First-principles data

When monoclinic GaY₂LaO₆ (space group Cc, #9) is calculated with r2SCAN, the calculated min. direct gap is 4.47 eV.
We ran HSE06 on monoclinic InBiRb₂F₆ (space group C2/m, #12) and found that its calculated min. direct gap is 1.89 eV.
We ran r2SCAN on trigonal MoSnN₂S (space group P3m1, #156) and found that its calculated min. direct gap is 1.27 eV.
We ran PBE on cubic Na₂S and found that its calculated min. direct gap is 2.45 eV.